Calculated properties

Sc4SbO4(AsO4)3 in P-4m2, #115, (112) face by r²SCAN -> surface energy 1.37 J/m²
Sb7Te in P3m1, #156 by LDA -> net magnetic moment 0.00 μB per atom
Cs2NaGaF6 in Fm-3m, (111) surface by r²SCAN -> surface energy 0.39 J/m²
hexagonal Y3Ge5 in P-62c, #190, (10-10) face by r²SCAN -> surface energy 0.88 J/m²
ZnBeS2 in I-42d, #122 by HSE06 with spin-orbit coupling where it matters, averaged at 300 K, over all directions -> mean hole mass in HSE06 0.85 mₑ
Mn3GaC in Cmcm, #63 by r²SCAN -> formation energy -0.18 eV per atom
Ag3TaS4 in I-42m by r²SCAN -> volume 23.5 Å³ per atom
KLaCu2Sb2S6 in Pmn21, #31 by r2SCAN+rVV10 -> volume 23.2 Å³ per atom